Calculated properties

[FeCl2(OH)(H2O)2]⁻ in aqueous solution, trigonal bipyramidal, quintet by ωB97M-V/SMD//B3LYP-D4 with no outer waters → HOMO energy level (E_HOMO) -7.973 eV, LUMO energy level (E_LUMO, potentially a diffuse state) 0.654 eV, continuum solvation energy -277.1 kJ mol⁻¹, dipole moment relative to the centre of mass 2.93 D
amorphous In-Ga-O with In:Ga = 2:1, O atom (bonded to 3 In and 1 Ga; 2.68 Å from the defect) at an O vacancy holding one H (charge -1; as H on metal; the missing O was bonded to 2 In and 1 Ga; nearest metals Ga at 1.6 Å, In at 1.9 Å, In at 2.4 Å, In at 3.1 Å and Ga at 3.1 Å) by HSE06 on r2SCAN geometries (remark: such values missed their lab check; a learned potential made the glass; metals trap two of the electrons, and in HSE06 such forms are almost never as stable as charge +1) → ¹⁷O QCC (C_Q) 2.13 MHz
near-interface Si vacancy in HfSiO4/Si(001), 0.4 Å into the Si from interface 1, the upper (001) face of Si against HfSiO4, at a site bonded to 2 O + 2 Si by HISS (remark: one site in one model; a metastable level in HSE06; includes a wider rearrangement of the stack; not converged with the cell's size; the same calculation in HSE06 missed its lab check) → E_t − E_v (-1/-2), Si 1.23 eV
GaAs(110) fully covered by OH on the top Ga sites and H on the top As sites, one per site, reaction O-H* + Si2Cl6 → O-Si(SiCl3)Cl2* + HCl (first ligand exchange; SiCl3 = trichlorosilyl), 1.35 nm² cell by transition-state theory on ωB97M-V//r2SCAN+rVV10 (remark: r2SCAN+rVV10 missed its lab check on barriers; a lower path may exist) → log10 of the number of barrier crossings per second per free site from the gas at 1 Torr, 200 °C 3.9, log10 of the number of barrier crossings per second per free site from the gas at 1 Torr, 300 °C 3.0, log10 of the number of barrier crossings per second per free site from the gas at 1 Torr, 400 °C 2.5, log10[k(100 °C)/s⁻¹], starting from the adsorbed state 11.5, log10[k(200 °C)/s⁻¹], starting from the adsorbed state 11.8, log10[k(300 °C)/s⁻¹], starting from the adsorbed state 12.0
baddeleyite (O2Zr), La_Zr–Cl_O center, in its lowest form at each charge by DFT-HSE06 (remark: not checked against measurements) → V_rel (q = 0) 16.2 Å³, dE_f/dε for biaxial strain in the (001) plane, tension positive, q = 0 -465 meV/%, strain derivative of the defect formation energy under uniaxial tension along [100], charge state 0 -75 meV/%
bare IrO2(110), etch step *Ir + *OH + HF(g) → *Ir-F + H2O(g) (HF turning OH into H2O; once the site has reacted with 1 HF), 1.20 nm² cell by RPBE//r2SCAN+rVV10 (remark: not checked against measurements; a better way to the gas may need less; a structure isn't fully relaxed; its electronic state is in doubt; other bonds change too; the saddle covers only part of the step) → overall activation barrier including product desorption (maximum energy increase from any state to a subsequent one) 1.53 eV
silyl-transfer reaction Ti(CH3)Cl3 + SiHCl3 → Ti(SiCl3)(CH3)Cl2 + HCl in the gas phase by transition-state theory with Eckart tunneling on ωB97M-V//ωB97X-D3(BJ) (remark: not checked against measurements) → base-10 logarithm of the limiting high-pressure rate constant k_∞ in cm³ molecule⁻¹ s⁻¹ at 100 °C -43.0, base-10 logarithm of the limiting high-pressure rate constant k_∞ in cm³ molecule⁻¹ s⁻¹ at 200 °C -37.1, base-10 logarithm of the limiting high-pressure rate constant k_∞ in cm³ molecule⁻¹ s⁻¹ at 300 °C -33.3, base-10 logarithm of the limiting high-pressure rate constant k_∞ in cm³ molecule⁻¹ s⁻¹ at 400 °C -30.5
non-crystalline In–Ga–Zn oxide with [In]:[Ga]:[Zn] = 2:1:1, In atom (bonded to 6 O; to 7 O without the defect; 2.25 Å from the defect) at an O vacancy holding one H (charge +1; as H on metal; the missing O was bonded to 3 In and 1 Zn; nearest metals In at 2.0 Å, Zn at 2.0 Å, In at 2.3 Å, In at 2.4 Å and Ga at 3.2 Å) by HSE06 on r2SCAN geometries (remark: such values missed their lab check, which had only other elements; a learned potential made the glass) → indium-115 quadrupolar coupling C_Q 222 MHz
second transition state in the aqueous oxidation of the Si-Si bond of SiH(SiH3)F-SiH3 (a cluster model of silicon) by H2O2 with HCl, 3 further explicit waters, etchant at 1 mol/L, its parts already together, multistep oxidation; at this point: 2 Si-O bonds form, Si-Si breaks, O-O breaks and H transfer by B3LYP-D4/C-PCM → length of the Si–Si bond to the leaving group 2.428 Å, modulus of the imaginary frequency ω_i 475 1/cm, silicon–oxygen separation along the forming bond 2.929 Å, angle of the bond being formed to the leaving-group bond 104 degrees
step CH3CH2OH* → CH3CH2O* + H* on hfac-precovered Rh(111) (1.3 hfac/nm²), 1.57 nm² cell, hfac: hexafluoroacetylacetonate by harmonic transition-state theory on RPBE//rev-vdW-DF2 → log₁₀ of the forward rate constant k_f (s⁻¹) at 200 °C 2.1, log₁₀ of the forward rate constant k_f (s⁻¹) at 300 °C 4.0, log₁₀ of the forward rate constant k_f (s⁻¹) at 400 °C 5.3, base-10 logarithm of the per-site reverse rate constant in s⁻¹ at 300 °C and unit coverages 3.5
OH-terminated α-cristobalite SiO2(101) with 4.9 single Si-OH groups per nm², band of the O-H stretch of OH bonded to Hf and Si (one mode per cell) at the reacting site after the step O-H* + Hf(OEt)4 → O-Hf(OEt)3* + EtOH, 1.6 nm² cell by rev-vdW-DF2 (remark: such values missed their lab check in r2SCAN+rVV10; the product may have lower forms) → harmonic frequency 3558 1/cm
Cu (Fm-3m, #225), cleavage along a (100) plane doped with Al at Cu sites, 3.92 Al per nm² or 1 per 4 primitive cells of the plane, neutral cell, cut between atomic planes 1.79 Å apart, with Al in the crystal before cleaving by DFT-r2SCAN → Al Bader charge 1.65 e, shortest Al-Cu interatomic distance 2.527 Å
wurtzite GaN (P63mc, #186), Zn_Ga–Be_Ga center, net spin 1 μB at charge +1 and 0 μB at charge 0 by DD-r2SCAN (remark: one charge is never the lowest (negative U); from an extrapolated curve; such barriers missed their lab check, and real ones can be far lower) → electron capture barrier from Marcus theory (initial charge state +1) 0.64 eV, classical hole-capture energy barrier from the crossing of the configuration-coordinate curves, initial charge 0 0.02 eV, Marcus barrier height for hole trapping at the defect with charge 0 0.02 eV
Ni (Fm-3m, #225), freestanding (110) thin film (t = 1.1 nm), 9 atomic layers by RPBE on rescaled PBEsol geometries → N(E_F) 1.93 states/(eV atom)
chlorinated α-Al2O3(0001), with 5.1 terminal Cl and 5.1 bridging OH per nm², reaction O-H* + SiH(NMe2)3 → O-SiH(NMe2)2* + HNMe2 (first ligand exchange), 1.37 nm² cell by transition-state theory on ωB97M-V//r2SCAN+rVV10 (remark: r2SCAN+rVV10 missed its lab check on barriers) → log10 k (s⁻¹) for barrier crossing starting from an intermediate, 100 °C -23.4, log10 k (s⁻¹) for barrier crossing starting from an intermediate, 200 °C -15.7, log10 k (s⁻¹) for barrier crossing starting from an intermediate, 300 °C -10.6, log10 k (s⁻¹) for barrier crossing starting from an intermediate, 400 °C -7.0
amorphous Al2O3 on amorphous InGaZn4O7, O atom (bonded to 2 Al at 1.74 to 1.76 Å and 1 Zn at 1.93 Å; bonded to the added Zn; 3.1 Å into the amorphous Al2O3 from the interface) at Zn on Al's site (charge -1; 2.1 Å into the amorphous Al2O3 from the interface) in a stack by HSE06 ΔSCF (remark: atoms' shifts narrowly missed their lab check; one small model of the interface) → XPS binding-energy shift of O 1s from the same atom's defect-free value -1.16 eV
gaseous Ru(allyl)2(cod), name: bis(allyl)(1,5-cyclooctadiene)ruthenium by G0W0@ωB97X-D3(BJ)//ωB97X-D3(BJ) (remark: not checked against measurements) → electron binding energy of occupied level 13, numbered downward from the highest with degenerate levels taken together 12.6 eV, electron binding energy of occupied level 14, numbered downward from the highest with degenerate levels taken together 13.0 eV, electron binding energy of occupied level 15, numbered downward from the highest with degenerate levels taken together 13.7 eV, electron binding energy of occupied level 16, numbered downward from the highest with degenerate levels taken together 14.1 eV, electron binding energy of occupied level 17, numbered downward from the highest with degenerate levels taken together 14.3 eV, electron binding energy of occupied level 18, numbered downward from the highest with degenerate levels taken together 14.7 eV
intermediate of the gas-phase ligand exchange In(CH3)3 + Al(N(CH3)2)3 → In(N(CH3)2)(CH3)2 + Al(N(CH3)2)2(CH3), singlet, with both the old and the new bonds by ωB97X-D3(BJ) → Al–C separation for the bond created by the reaction 2.09 Å, Al–C Mayer BO (bond made in the reaction) 0.84
NTa2 (P-31m, #162), vacancy-mediated germanium diffusion, on Ta's site, paired with a vacancy of Ta by RPBE on r2SCAN geometries (remark: not checked against measurements; activation energies built on it missed their lab check) → E_m along [001] 3.67 eV, upper bound on the 3D migration barrier 3.75 eV, energy of the highest solute–vacancy exchange transition state above the lowest-energy solute–vacancy pair 3.67 eV
p(2×2)-reconstructed Si(100) (initially bare, buckled dimers) after an uptake of 10.2 Cl atoms nm⁻², one impact of a neutral 25 eV Kr atom, incident along the normal, aimed at a point 0.1 Å from the highest Si atom, on a line that passes 1.85 Å from Cl 1.0 Å above the top and 0.10 Å from Si at the top, slab at 0 K by DFT-r2SCAN (remark: not checked against measurements; a longer run might end differently; one trajectory, not a mean) → net energy change of the relaxed slab plus any departed species at rest, relative to the pristine slab and the free projectile 3.84 eV
the reactant complex of the gas-phase insertion MoCl5 + GeH2 → Mo(GeH2Cl)Cl4, doublet by PBE0-D3(BJ)//ωB97X-D3(BJ) (remark: not checked against measurements) → relative enthalpy at 298 K (vs. separated reactants) -128.3 kJ mol⁻¹
amorphous InGaZnO4 with a low mass density of 5.24 g cm⁻³, Zn atom (bonded to 4 O; 3.95 Å from the defect) at interstitial H (charge +1; as a hydroxyl; nearest metals Zn at 2.5 Å, Zn at 2.6 Å, Ga at 3.3 Å, Zn at 3.4 Å and In at 3.4 Å) by HSE06 on r2SCAN geometries (remark: such values missed their lab check; a learned potential made the glass; includes a lasting rearrangement of the glass) → ⁶⁷Zn C_Q -23.3 MHz
non-crystalline In–Ga–Zn oxide with [In]:[Ga]:[Zn] = 2:1:3, Ga atom (bonded to 4 O; 3.06 Å from the defect) at an O vacancy holding one H (charge -1; as H on metal; the missing O was bonded to 2 In, 1 Ga and 1 Zn; nearest metals In at 1.8 Å, In at 2.2 Å, Ga at 2.4 Å, Zn at 2.8 Å and Zn at 3.4 Å) by DFT-r2SCAN (remark: such values missed their lab check; a learned potential made the glass; it may ionize in a larger cell; metals trap two of the electrons, and in HSE06 such forms are almost never as stable as charge +1; includes a lasting rearrangement of the glass) → ⁷¹Ga quadrupolar coupling constant C_Q -8.9 MHz, electric field gradient asymmetry parameter 0.53
W_Ga defect near the interface between amorphous HfO2 and the amorphous InGa3Zn2O8 beneath it, 0.9 Å into the amorphous InGa3Zn2O8 from interface 2, at a site bonded to 4 O by DFT-HSE06 (remark: one site in one model; includes a wider rearrangement of the stack) → effective correlation energy U_eff at charge state +1 -0.39 eV